compound & symmetry & case & functional & remark & result \\
\hline
NdRh3C & No. 221 & +1.5% biaxial strain parallel to (001) & r²SCAN & doubtful & average DOS within approximately ±0.2 eV of the Fermi level 0.160 states/eV per atom \\
Ta2Nb2CN3 & P4/mmm & at 2 GPa & revTPSS & - & average DOS within approximately ±0.2 eV of the Fermi level 0.463 states/eV per atom \\
AgCuAl$_2$ & P4mm, tetragonal & +3% axial strain in the [100] direction & PBE & - & average DOS within approximately ±0.2 eV of the Fermi level 0.365 states/eV per atom \\
AgCuAl & C2/m, monoclinic & (001) plane strained biaxially by +3%, remaining dimensions unchanged & r2SCAN+rVV10 & - & average DOS within approximately ±0.2 eV of the Fermi level 0.238 states/eV per atom \\
C11b TaNi$_2$ & - & under an applied pressure of 5 GPa & PBEsol & - & average DOS within approximately ±0.2 eV of the Fermi level 0.439 states/eV per atom; mean Fermi speed 4.195 10⁵ m/s \\
NiAl$_3$ & R-3m, rhombohedral & uniaxial ε_[0001] = +1.5%, ε$_⊥$ = 0 & PBE & - & average DOS within approximately ±0.2 eV of the Fermi level 0.339 states/eV per atom; mean Fermi speed 6.589 10⁵ m/s; strain energy 1.999 meV atom⁻¹; uniaxial tensile stress (negative in compression) 2.930 GPa \\
RhO2 & Fm-3m & - & PBEsol & - & average DOS within approximately ±0.2 eV of the Fermi level 0.463 states/eV per atom; mean Fermi speed 4.573 10⁵ m/s; energy difference ΔE vs. the rutile-type polymorph 283.0 meV atom⁻¹ \\
ScCrGe$_2$ & Cmcm, orthorhombic & - & PBE & - & average DOS within approximately ±0.2 eV of the Fermi level 0.772 states/eV per atom; spin polarization near the Fermi level -7.68 %; largest local magnetic moment (spin contribution) 1.737 μB \\
L12 AgAu3 & Pm-3m & +1% biaxial strain in the (001) plane & PBEsol & - & average DOS within approximately ±0.2 eV of the Fermi level 0.259 states/eV per atom; mean Fermi speed 10.02 10⁵ m/s; strain energy 1.316 meV atom⁻¹; average in-plane stress (tensile positive) 1.152 GPa \\
CsCl-type ZrPd & - & - & r²SCAN & - & average DOS within approximately ±0.2 eV of the Fermi level 1.085 states/eV per atom; mean Fermi speed 5.100 10⁵ m/s \\
Hf2NbN3 & Immm & - & LAK & - & average DOS within approximately ±0.2 eV of the Fermi level 0.294 states/eV per atom \\
PbSiCSn & Pmm2, orthorhombic & - & r2SCAN+rVV10 & - & average DOS within approximately ±0.2 eV of the Fermi level 0.248 states/eV per atom; mean Fermi speed 9.467 10⁵ m/s \\
TiMoSe$_2$Te$_2$ & P-6m2, hexagonal & at the lattice parameters of WMoSe$_2$Te$_2$ & SCAN & - & average DOS within approximately ±0.2 eV of the Fermi level 0.494 states/eV per atom \\
Re$_2$S$_3$Se & P3m1, trigonal & at the lattice parameters of W$_2$S$_3$Se & LDA & - & average DOS within approximately ±0.2 eV of the Fermi level 0.796 states/eV per atom; largest local magnetic moment (spin contribution) 0.002 μB \\
Mg3CuO4 & Pm-3m & +1% biaxial strain in the (001) plane & optB88-vdW & - & average DOS within approximately ±0.2 eV of the Fermi level 0.171 states/eV per atom \\
TiCrC$_2$ & R-3m, rhombohedral & -0.8% equibiaxial strain in (11-20) & LDA & - & average DOS within approximately ±0.2 eV of the Fermi level 0.494 states/eV per atom; mean Fermi speed 2.831 10⁵ m/s \\